Simulation summary

crystal	symmetry	case	theory	near-Fermi-level density of states (DOS, window half-width ≈ 0.4 eV) [states/eV per atom]
Ta3Mn	Pm-3n	neutral Ta-on-Mn antisite, 32-atom cell	r²SCAN-L	1.043